Relaxed structures from a DFT study of Ga on Si's site next to a vacancy of Si in Si (Fd-3m)

They can include metastable forms and reference structures, such as a clean host or a free molecule. Learned potentials proposed many of the starting structures, and made any amorphous part.

A periodic cell (GaSi254, charge +1), relaxed in r2SCAN:
255
Lattice="-10.8885 10.8885 10.8885 10.8885 -10.8885 10.8885 10.8885 10.8885 -10.8885" pbc="T T T"
Si 10.88 8.164 -8.164
Si 9.523 6.799 -6.799
Si 14.891 6.782 -6.783
Si 9.532 12.242 -6.813
Si 5.444 5.436 -5.437
Si 10.884 5.439 -5.439
Si 16.321 5.448 -5.448
Si 8.165 8.164 -5.444
Si 13.59 8.161 -5.418
Si 4.077 4.073 -4.073
Si 9.52 4.076 -4.077
Si 14.967 4.079 -4.08
Si 6.802 6.802 -4.08
Si 12.23 6.801 -4.064
Si 4.082 9.526 -4.084
Si 9.541 9.519 -4.097
Si 6.808 12.24 -4.094
Si 4.09 14.985 -4.069
Si 5.445 2.708 -2.708
Si 10.882 2.717 -2.717
Si 16.333 2.72 -2.72
Si 8.161 5.44 -2.719
Si 13.607 5.441 -2.719
Si 5.444 8.167 -2.723
Si 10.878 8.163 -2.71
Si 2.723 10.887 -2.721
Si 8.176 10.888 -2.733
Si 5.446 13.598 -2.733
Si 2.719 16.355 -2.702
Si 9.519 1.351 -1.351
Si 14.971 1.359 -1.36
Si 6.796 4.078 -1.353
Si 12.244 4.078 -1.357
Si 4.081 6.807 -1.362
Si 9.516 6.801 -1.352
Si 14.97 6.803 -1.36
Si 1.361 9.527 -1.36
Si 6.81 9.526 -1.367
Si 12.248 9.525 -1.359
Si 4.084 12.246 -1.362
Si 1.37 14.978 -1.352
Si 6.809 14.952 -1.381
Si 4.06 1.338 -1.338
Si 5.375 -0.04 0.04
Si 10.891 -0.004 0.004
Si 16.331 -0.002 0.002
Si 21.765 0.004 -0.004
Si 2.716 2.735 -0.004
Si 8.141 2.7 -0.002
Si 13.611 2.72 0.001
Si 5.441 5.448 0.002
Si 10.877 5.433 0
Si 2.723 8.167 0.001
Si 8.162 8.167 0.004
Si 13.608 8.162 0
Si 0.001 10.887 0.001
Si 5.447 10.888 -0.002
Si 2.725 13.607 0.004
Si 5.449 16.305 -0.02
Si 0.021 16.355 -0.002
Si 1.384 1.338 1.342
Si 9.53 -1.364 1.364
Si 14.971 -1.364 1.364
Si 20.414 -1.361 1.361
Si 6.769 1.324 1.385
Si 12.251 1.362 1.363
Si 17.692 1.361 1.36
Si -1.351 4.073 1.355
Si 4.082 4.086 1.361
Si 9.512 4.068 1.368
Si 14.972 4.083 1.361
Si 1.36 6.807 1.36
Si 6.804 6.807 1.365
Si 12.243 6.799 1.362
Si -1.362 9.526 1.361
Si 4.085 9.527 1.364
Si 9.527 9.527 1.362
Si 1.359 12.246 1.363
Si 6.806 12.248 1.36
Si -1.347 14.985 1.369
Si 4.085 14.968 1.364
Si 1.397 17.728 1.383
Si 10.89 -2.723 2.723
Si 16.331 -2.727 2.726
Si 2.761 -0.036 2.658
Si 8.192 0.02 2.728
Si 13.61 0.002 2.726
Si 19.051 -0.003 2.72
Si 0.013 2.709 2.724
Si 5.446 2.733 2.725
Si 10.899 2.732 2.725
Si 16.332 2.721 2.722
Si -2.715 5.436 2.722
Si 2.724 5.448 2.72
Si 8.167 5.446 2.724
Si 13.614 5.447 2.721
Si -0.001 8.167 2.722
Si 5.448 8.168 2.727
Si 10.888 8.166 2.721
Si 2.719 10.888 2.726
Si 8.167 10.888 2.722
Si -0.011 13.598 2.725
Si 5.444 13.607 2.723
Si -2.724 16.332 2.724
Si 2.701 16.306 2.727
Ga 5.564 -2.843 2.843
Si 1.397 -1.383 4.049
Si 9.518 -4.078 4.077
Si 14.969 -4.089 4.089
Si 12.25 -1.36 4.085
Si 17.692 -1.365 4.082
Si 6.828 -1.282 4.106
Si 4.106 1.326 4.05
Si 9.545 1.38 4.087
Si 14.972 1.366 4.089
Si -4.081 4.079 4.08
Si 1.368 4.078 4.075
Si 6.811 4.088 4.09
Si 12.258 4.093 4.087
Si -1.358 6.802 4.081
Si 4.086 6.807 4.083
Si 9.531 6.808 4.086
Si 1.354 9.526 4.089
Si 6.811 9.529 4.089
Si -1.372 12.24 4.087
Si 4.081 12.248 4.085
Si -4.086 14.968 4.086
Si 1.341 14.952 4.087
Si 10.881 -5.44 5.44
Si 8.161 -2.712 5.44
Si 13.609 -2.723 5.445
Si 0.021 0.002 5.421
Si 10.89 0.003 5.447
Si 16.331 -0.005 5.441
Si -2.719 2.718 5.44
Si 2.719 2.702 5.422
Si 8.17 2.727 5.449
Si -5.443 5.443 5.442
Si 0.003 5.44 5.44
Si 5.446 5.446 5.445
Si 10.892 5.448 5.448
Si -2.722 8.164 5.442
Si 2.726 8.167 5.441
Si 5.444 10.888 5.446
Si -2.727 13.606 5.448
Si 2.718 13.607 5.447
Si 5.449 0.02 5.471
Si 13.61 2.732 5.454
Si 8.174 8.166 5.452
Si -0.012 10.888 5.455
Si 9.522 -6.801 6.801
Si 6.798 -4.078 6.797
Si 12.245 -4.083 6.802
Si 4.085 -1.364 6.808
Si 9.53 -1.358 6.808
Si 1.37 1.351 6.799
Si 6.809 1.381 6.825
Si 12.253 1.365 6.81
Si -1.356 4.077 6.799
Si 4.09 4.069 6.792
Si 9.533 4.089 6.812
Si -4.078 6.799 6.8
Si 1.369 6.801 6.795
Si 6.808 6.808 6.809
Si 12.256 6.813 6.81
Si -1.376 9.52 6.82
Si 4.083 9.527 6.806
Si 9.537 9.533 6.815
Si -4.093 12.241 6.81
Si 1.356 12.245 6.81
Si 6.804 12.252 6.803
Si 10.883 -8.162 8.162
Si 8.161 -5.44 8.16
Si 13.608 -5.442 8.164
Si 5.444 -2.723 8.169
Si 10.889 -2.723 8.167
Si 2.726 -0.004 8.169
Si 8.168 0.003 8.17
Si 0.004 2.718 8.161
Si 5.446 2.732 8.179
Si 10.892 2.727 8.171
Si -2.718 5.439 8.162
Si 2.722 5.434 8.156
Si 8.17 5.448 8.17
Si -5.443 8.163 8.156
Si 0.011 8.163 8.156
Si 5.443 8.166 8.167
Si 10.902 8.164 8.18
Si -2.748 10.89 8.188
Si 2.722 10.887 8.168
Si 8.164 10.89 8.165
Si 9.522 -9.522 9.521
Si 6.804 -6.803 9.524
Si 12.243 -6.799 9.521
Si 9.524 -4.082 9.524
Si 6.806 -1.36 9.528
Si -1.357 1.356 9.523
Si 4.084 1.362 9.53
Si 9.532 1.365 9.532
Si 1.364 4.078 9.523
Si 6.809 4.094 9.537
Si -1.344 6.801 9.508
Si 4.084 6.8 9.522
Si 9.533 6.813 9.535
Si 1.363 9.525 9.527
Si 6.804 9.528 9.527
Si -6.783 6.838 9.562
Si -9.505 9.546 9.55
Si -4.12 9.503 9.564
Si 8.163 -8.166 10.887
Si 5.444 -5.446 10.888
Si 10.886 -5.441 10.886
Si 8.167 -2.723 10.888
Si 0.001 -0.002 10.889
Si 5.448 0.002 10.888
Si -2.72 2.718 10.885
Si 2.723 2.721 10.889
Si 8.176 2.733 10.889
Si 0.002 5.441 10.885
Si 5.443 5.448 10.893
Si -8.128 8.23 10.925
Si -2.697 8.161 10.869
Si 2.721 8.162 10.887
Si 8.163 8.168 10.891
Si 6.81 -4.089 12.247
Si 4.085 -1.364 12.249
Si 1.361 1.36 12.249
Si -1.359 4.08 12.246
Si -4.061 6.782 12.17
Si 1.361 6.803 12.249
Si 6.81 1.366 12.251
Si 4.082 4.083 12.25
Si 6.804 6.806 12.253
Si 5.448 -2.727 13.609
Si 2.723 -0.002 13.609
Si 8.162 -0.005 13.609
Si 0.001 2.72 13.611
Si 5.444 2.722 13.61
Si -2.727 5.447 13.6
Si 2.721 5.443 13.611
Si 4.086 -4.083 14.97
Si 1.36 -1.36 14.97
Si 6.804 -1.365 14.97
Si -1.365 1.364 14.97
Si 4.081 1.361 14.97
Si -4.09 4.091 14.966
Si 1.357 4.086 14.97
Si 2.724 -2.72 16.328
Si -0.002 0.002 16.33
Si 5.441 -0.003 16.328
Si -2.727 2.728 16.328
Si 2.72 2.724 16.33
Si 4.082 -1.361 17.691
Si 1.354 1.367 17.687
Si 2.716 0.004 19.042

A periodic cell (GaSi254, charge +1), relaxed in HSE06:
255
Lattice="-10.8781 10.8781 10.8781 10.8781 -10.8781 10.8781 10.8781 10.8781 -10.8781" pbc="T T T"
Si 9.487 12.258 -6.791
Ga 12.132 9.413 -6.693
Si 5.443 5.443 -5.441
Si 10.884 5.449 -5.446
Si 8.168 8.165 -5.446
Si 5.437 10.88 -5.438
Si 9.523 4.087 -4.085
Si 14.96 4.076 -4.077
Si 6.806 6.804 -4.085
Si 12.249 6.804 -4.085
Si 4.079 9.518 -4.079
Si 9.523 9.53 -4.085
Si 6.795 12.241 -4.077
Si 4.078 14.969 -4.069
Si 5.446 2.727 -2.728
Si 10.879 2.724 -2.724
Si 16.321 2.716 -2.715
Si 2.725 5.429 -2.71
Si 8.163 5.444 -2.725
Si 13.6 5.437 -2.718
Si 5.443 8.16 -2.724
Si 10.884 8.165 -2.73
Si 2.719 10.878 -2.72
Si 8.156 10.882 -2.718
Si 5.434 13.602 -2.715
Si 2.711 16.332 -2.705
Si 9.522 1.362 -1.362
Si 14.956 1.359 -1.359
Si 6.804 4.085 -1.365
Si 12.238 4.078 -1.359
Si 4.081 6.803 -1.362
Si 9.523 6.804 -1.368
Si 1.359 9.519 -1.36
Si 6.797 9.519 -1.359
Si 4.078 12.237 -1.359
Si 1.356 4.066 -1.347
Si 0.029 -0.03 0.032
Si 5.421 0.027 0.017
Si 10.88 0.002 -0.001
Si 2.746 2.702 0.018
Si 8.166 2.727 -0.008
Si 13.598 2.719 0.001
Si 19.042 2.71 0.009
Si 0.007 5.435 0.007
Si 5.446 5.447 -0.008
Si 10.879 5.443 -0.005
Si 2.72 8.161 -0.001
Si 8.162 8.16 -0.005
Si 5.438 10.879 0
Si 2.717 13.595 -0.001
Si 5.429 16.323 0.009
Si 1.351 17.646 1.339
Si 9.523 -1.358 1.361
Si 4.059 -1.312 1.381
Si 1.408 1.339 1.382
Si 6.815 1.365 1.355
Si 12.239 1.358 1.361
Si 17.673 1.356 1.363
Si -1.337 4.058 1.356
Si 4.084 4.096 1.354
Si 9.522 4.082 1.357
Si 14.956 4.078 1.36
Si 1.361 6.804 1.361
Si 6.8 6.803 1.357
Si 12.237 6.798 1.359
Si -1.357 9.52 1.364
Si 4.077 9.52 1.361
Si 9.517 9.518 1.359
Si 1.355 12.238 1.357
Si 6.797 12.237 1.36
Si 4.075 14.954 1.363
Si -0.024 19.014 2.636
Si 10.88 -2.719 2.723
Si 8.163 0.001 2.719
Si 13.598 -0.002 2.722
Si 19.032 -0.002 2.722
Si 5.42 2.701 2.693
Si 10.88 2.72 2.718
Si 16.314 2.721 2.721
Si -2.706 5.425 2.727
Si 2.719 5.444 2.719
Si 8.148 5.429 2.713
Si 13.596 5.439 2.719
Si 0 8.161 2.723
Si 5.439 8.161 2.718
Si 10.872 8.153 2.717
Si -2.72 10.879 2.72
Si 2.716 10.879 2.722
Si 8.158 10.877 2.719
Si -0.002 13.597 2.718
Si 5.44 13.595 2.721
Si 2.717 16.313 2.721
Si 5.408 -2.691 2.75
Si 0.028 2.688 2.75
Si 4.052 1.334 4.025
Si 9.52 -4.08 4.081
Si 14.957 -4.08 4.079
Si 6.812 -1.363 4.082
Si 12.239 -1.364 4.083
Si 17.674 -1.36 4.08
Si 9.522 1.358 4.077
Si 14.957 1.362 4.083
Si 1.356 4.093 4.082
Si 6.785 4.066 4.082
Si 12.238 4.08 4.079
Si 17.663 4.091 4.082
Si -1.361 6.802 4.081
Si 4.077 6.804 4.077
Si 9.51 6.791 4.079
Si -4.08 9.519 4.078
Si 1.355 9.521 4.083
Si 6.798 9.519 4.079
Si 12.233 9.514 4.077
Si -1.361 12.238 4.079
Si 4.081 12.238 4.083
Si 6.81 14.944 4.082
Si 1.358 14.955 4.08
Si 4.099 17.646 4.087
Si -1.355 17.682 4.067
Si 10.88 -5.443 5.442
Si 8.164 -2.727 5.446
Si 13.599 -2.725 5.444
Si 5.405 -0.03 5.408
Si 10.88 -0.004 5.438
Si -2.741 2.741 5.444
Si 2.689 2.687 5.408
Si 8.154 2.712 5.431
Si 13.596 2.726 5.445
Si -0.008 5.446 5.446
Si 5.431 5.435 5.431
Si 10.874 5.435 5.436
Si -2.724 8.162 5.442
Si 2.715 8.161 5.438
Si 8.154 8.155 5.436
Si 13.593 8.16 5.437
Si -0.006 10.881 5.444
Si 5.445 10.877 5.445
Si 10.878 10.874 5.437
Si -2.716 13.602 5.437
Si 2.721 13.597 5.44
Si 2.803 -2.743 5.462
Si -0.024 0.084 5.462
Si 9.522 -6.803 6.803
Si 14.959 -6.797 6.795
Si 6.803 -4.085 6.804
Si 12.237 -4.087 6.806
Si 4.099 -1.368 6.828
Si 9.52 -1.362 6.799
Si 1.351 1.38 6.829
Si 6.776 1.363 6.774
Si 12.239 1.356 6.795
Si -1.366 4.084 6.804
Si 4.082 4.057 6.775
Si 9.514 4.076 6.794
Si -4.084 6.803 6.803
Si 1.357 6.801 6.799
Si 6.795 6.795 6.794
Si 12.235 6.798 6.796
Si -1.368 9.519 6.806
Si 4.075 9.52 6.795
Si 9.517 9.516 6.796
Si -4.078 12.24 6.795
Si 1.359 12.239 6.799
Si 6.81 12.237 6.809
Si 8.143 -0.007 8.144
Si 10.874 2.71 8.147
Si 2.711 5.424 8.144
Si 5.429 8.155 8.147
Si 8.165 -5.445 8.164
Si 5.46 -2.724 8.179
Si 10.88 -2.723 8.162
Si 2.717 -0.002 8.161
Si -0.005 2.741 8.179
Si 5.429 2.71 8.152
Si -2.726 5.446 8.164
Si 8.152 5.433 8.152
Si -5.447 8.167 8.163
Si -0.004 8.161 8.162
Si 10.87 8.151 8.152
Si -2.73 10.885 8.168
Si 2.718 10.879 8.158
Si 8.172 10.871 8.173
Si 9.541 -9.515 9.54
Si 6.804 -6.803 9.522
Si 4.082 -4.082 9.521
Si 9.522 -4.083 9.522
Si 1.358 -1.36 9.52
Si 6.809 -1.362 9.531
Si -1.363 1.363 9.521
Si 4.075 1.356 9.521
Si 9.507 1.359 9.506
Si -4.084 4.085 9.522
Si 1.357 4.091 9.531
Si 6.794 4.075 9.512
Si 12.235 4.066 9.507
Si -6.796 6.822 9.54
Si -1.364 6.803 9.522
Si 4.078 6.788 9.507
Si 9.512 6.793 9.513
Si -4.093 9.515 9.531
Si 1.36 9.519 9.518
Si 6.785 9.516 9.507
Si 12.235 9.516 9.505
Si -6.794 12.243 9.502
Si 5.443 -5.444 10.882
Si 2.72 -2.721 10.878
Si 8.169 -2.723 10.887
Si -0.002 0.002 10.878
Si 5.439 -0.002 10.88
Si 10.872 -0.001 10.872
Si -2.725 2.724 10.882
Si 2.717 2.721 10.88
Si 8.153 2.716 10.873
Si 5.435 5.434 10.873
Si 10.873 5.418 10.856
Si -0.004 5.45 10.887
Si -8.19 8.188 10.91
Si -2.724 8.167 10.885
Si 2.718 8.153 10.872
Si 8.137 8.154 10.857
Si 5.436 10.876 10.877
Si 6.81 -4.09 12.238
Si 4.081 -1.364 12.237
Si 1.355 1.362 12.237
Si 6.797 1.359 12.238
Si -1.371 4.091 12.238
Si 4.078 4.078 12.238
Si 9.515 4.076 12.234
Si -4.101 6.822 12.234
Si 1.361 6.803 12.242
Si 6.795 6.796 12.234
Si 4.079 9.514 12.235
Si 9.487 9.51 12.218
Si 5.444 -2.725 13.598
Si 2.716 -0.002 13.596
Si -0.006 2.725 13.598
Si 5.438 2.719 13.597
Si 2.719 5.439 13.598
Si 8.156 5.437 13.594
Si -2.734 5.453 13.605
Si 5.438 8.157 13.596
Si 4.074 -4.075 14.955
Si -1.357 1.355 14.956
Si 4.077 1.358 14.955
Si 1.359 4.079 14.956
Si 6.797 4.078 14.957
Si 5.429 -5.428 16.321
Si 5.439 0.002 16.315
Si -2.709 2.71 16.321
Si 2.72 2.72 16.315
Si -5.418 5.418 16.322
Si 4.077 -1.358 17.672
Si 1.361 1.358 17.672
Si 2.719 0.001 19.032
Si 0.007 2.712 19.041

A periodic cell (GaSi254, net moment 1 μB), relaxed in r2SCAN:
255
Lattice="-10.8885 10.8885 10.8885 10.8885 -10.8885 10.8885 10.8885 10.8885 -10.8885" pbc="T T T"
Si 9.528 9.529 -9.529
Si 10.893 8.172 -8.167
Si 8.168 10.892 -8.167
Si 9.536 6.814 -6.806
Si 8.162 8.167 -5.45
Si 5.446 5.445 -5.446
Si 10.892 5.447 -5.444
Si 4.085 4.083 -4.083
Si 9.533 4.088 -4.079
Si 14.971 4.087 -4.08
Si 6.804 6.807 -4.085
Si 12.248 6.808 -4.081
Si 9.518 9.53 -4.089
Si 6.794 12.26 -4.1
Si 5.44 13.639 -2.753
Si 5.447 2.721 -2.722
Si 10.892 2.722 -2.719
Si 16.334 2.727 -2.72
Si 2.724 5.444 -2.723
Si 8.162 5.444 -2.723
Si 13.607 5.449 -2.718
Si 5.442 8.168 -2.725
Si 10.876 8.162 -2.727
Si 8.149 10.894 -2.739
Si 2.721 16.328 -2.722
Si 9.536 1.36 -1.353
Si 14.974 1.365 -1.357
Si 1.366 4.075 -1.367
Si 6.804 4.082 -1.36
Si 12.248 4.085 -1.359
Si 4.084 6.805 -1.362
Si 9.519 6.805 -1.362
Si 1.367 9.528 -1.365
Si 6.801 9.53 -1.366
Si 12.235 9.518 -1.358
Si 9.505 12.25 -1.381
Si 4.085 12.266 -1.379
Si 1.361 14.966 -1.36
Si 10.893 0 0.006
Si 16.332 0.002 0.004
Si 2.724 2.718 -0.002
Si 8.162 2.717 0
Si 13.611 2.727 0.002
Si 0.01 5.438 -0.003
Si 5.442 5.442 0.001
Si 10.876 5.44 -0.005
Si 2.726 8.166 -0.001
Si 8.158 8.166 0
Si 13.586 8.168 0.002
Si 0.009 10.886 0.001
Si 5.442 10.897 -0.009
Si 10.857 10.885 -0.028
Si 2.726 13.611 -0.001
Si 8.159 13.614 -0.009
Si 2.718 19.053 -0.003
Si 4.077 -1.361 1.361
Si 9.528 -1.362 1.362
Si 14.966 -1.361 1.361
Si 1.354 1.367 1.36
Si 6.802 1.355 1.362
Si 12.25 1.365 1.364
Si 17.695 1.366 1.361
Si 4.083 4.078 1.362
Si 9.518 4.078 1.363
Si 14.971 4.096 1.356
Si 1.367 6.802 1.361
Si 6.8 6.801 1.364
Si 12.236 6.808 1.351
Si -1.352 9.528 1.362
Si 4.085 9.527 1.361
Si 9.518 9.526 1.36
Si 1.368 12.249 1.361
Si 6.802 12.253 1.358
Si -1.365 14.961 1.365
Si 4.085 14.975 1.36
Si 1.358 17.691 1.361
Si 5.444 -2.718 2.723
Si 10.887 -2.725 2.723
Si 2.717 0.004 2.723
Si 8.168 0 2.725
Si 13.605 0.001 2.725
Si -0.01 2.734 2.721
Si 5.438 2.712 2.725
Si 10.889 2.729 2.724
Si 16.329 2.73 2.715
Si 2.724 5.439 2.726
Si 8.149 5.427 2.727
Si 13.613 5.47 2.707
Si 10.857 8.138 2.718
Si 0.009 8.167 2.72
Si 5.442 8.158 2.73
Si -2.681 10.907 2.74
Si 2.727 10.889 2.723
Si 8.159 10.886 2.72
Si 0.015 13.618 2.723
Si 5.444 13.614 2.722
Si -2.708 16.344 2.722
Si 2.727 16.338 2.722
Si 4.086 -4.079 4.087
Si 9.528 -4.087 4.085
Si 1.362 -1.357 4.086
Si 6.807 -1.361 4.087
Si 12.242 -1.362 4.089
Si 17.69 -1.359 4.077
Si -1.362 1.367 4.084
Si 4.08 1.355 4.089
Si 9.527 1.362 4.089
Si 14.968 1.367 4.077
Si 1.361 4.081 4.087
Si 6.794 4.067 4.093
Si 12.255 4.099 4.076
Si -1.362 6.812 4.075
Si 4.085 6.788 4.099
Si 9.505 6.786 4.083
Si 12.221 9.448 4.093
Si 1.368 9.527 4.083
Si 6.802 9.525 4.086
Si 9.53 12.242 4.076
Si -1.332 12.264 4.097
Si 4.086 12.251 4.085
Si -4.059 14.989 4.086
Si 1.37 14.979 4.085
Si 5.446 -5.442 5.449
Si 2.723 -2.72 5.449
Si 8.166 -2.725 5.449
Si 13.613 -2.724 5.44
Si 16.327 0.004 5.434
Si -2.729 2.736 5.434
Si 13.609 2.732 5.436
Si -0.002 5.447 5.44
Si 10.885 5.442 5.443
Si -2.731 8.173 5.422
Si 2.726 8.166 5.444
Si 8.159 8.158 5.447
Si 13.616 8.153 5.444
Si 5.444 10.889 5.447
Si 10.888 10.874 5.434
Si -2.711 13.615 5.449
Si 2.725 13.613 5.446
Si 0.001 0.003 5.45
Si 5.441 -0.007 5.452
Si 10.878 0 5.455
Si 2.72 2.714 5.454
Si 8.159 2.712 5.457
Si 5.44 5.413 5.473
Si -5.409 10.895 5.465
Si 0.015 10.889 5.451
Si 6.805 -4.082 6.814
Si 12.254 -4.088 6.797
Si 4.083 -1.366 6.818
Si 9.513 -1.365 6.824
Si 14.971 -1.359 6.8
Si 6.798 1.346 6.826
Si 1.367 1.355 6.821
Si 12.25 1.366 6.802
Si 4.082 4.038 6.85
Si -1.363 4.086 6.8
Si 9.525 4.078 6.808
Si 14.97 4.127 6.76
Si -4.09 6.818 6.784
Si 1.362 6.807 6.799
Si 6.801 6.795 6.813
Si 12.256 6.793 6.806
Si -1.365 9.531 6.795
Si 4.085 9.526 6.809
Si 9.521 9.523 6.806
Si -4.059 12.252 6.823
Si 1.37 12.251 6.812
Si 6.806 12.252 6.806
Si 8.172 -5.447 8.163
Si 5.442 -2.725 8.182
Si 10.898 -2.725 8.16
Si 2.724 -0.015 8.192
Si 8.143 -0.009 8.201
Si 13.613 0.004 8.161
Si 5.435 2.647 8.239
Si -0.003 2.722 8.164
Si 10.886 2.718 8.168
Si 2.722 5.445 8.161
Si 8.16 5.431 8.173
Si -2.728 5.451 8.153
Si -5.447 8.171 8.159
Si -0.003 8.166 8.159
Si 5.443 8.163 8.171
Si 10.89 8.162 8.16
Si -2.708 10.888 8.177
Si 2.727 10.889 8.172
Si 8.164 10.889 8.168
Si 9.528 -9.525 9.524
Si 6.805 -6.796 9.529
Si 4.067 -4.068 9.542
Si 9.547 -4.093 9.517
Si 9.526 1.353 9.534
Si -4.088 4.092 9.517
Si 1.367 4.084 9.515
Si 6.799 4.063 9.54
Si -6.806 6.808 9.523
Si -1.362 6.804 9.521
Si 4.082 6.801 9.53
Si 9.526 6.799 9.526
Si -4.081 9.525 9.525
Si 1.359 9.527 9.525
Si 6.804 9.527 9.53
Si 12.247 9.526 9.524
Si -6.804 12.245 9.524
Si 6.777 -1.379 9.587
Si 4.089 1.238 9.654
Si 10.887 -10.887 10.886
Si 8.166 -8.161 10.885
Si 5.442 -5.428 10.885
Si 8.196 -2.734 10.877
Si 2.727 2.722 10.875
Si 8.158 2.7 10.895
Si -5.445 5.449 10.885
Si 0.001 5.438 10.884
Si 5.442 5.437 10.893
Si 10.885 5.437 10.888
Si -2.72 8.165 10.887
Si 2.719 8.163 10.887
Si 8.168 8.165 10.887
Si -5.446 10.883 10.887
Si 5.412 -0.187 11.114
Si 9.514 -6.786 12.245
Si 6.778 -4.024 12.231
Si 1.332 1.372 12.17
Si -1.367 4.084 12.245
Si -4.085 6.808 12.249
Si 1.359 6.801 12.248
Si 6.807 6.804 12.247
Si 6.802 1.328 12.277
Si 4.085 4.073 12.255
Si 5.414 -2.499 13.425
Si 8.144 -5.41 13.601
Si -0.001 2.712 13.596
Si 5.48 2.743 13.617
Si -2.725 5.446 13.611
Si 2.723 5.439 13.607
Si 5.443 8.165 13.605
Ga 2.6 0.132 13.743
Si 4.089 -3.958 14.849
Si 6.802 -1.333 14.939
Si 6.797 -6.785 14.957
Si 4.17 1.382 14.992
Si -4.082 4.084 14.974
Si 1.366 4.068 14.962
Si 4.084 6.803 14.967
Si 5.435 -5.371 16.258
Si -2.718 2.718 16.328
Si 2.737 2.715 16.325
Si 0.006 5.434 16.325
Si 4.085 -1.356 17.683
Si 1.366 1.351 17.678
Si -1.358 4.079 17.689
Si 2.723 -0.003 19.05
Si 0.006 2.715 19.044
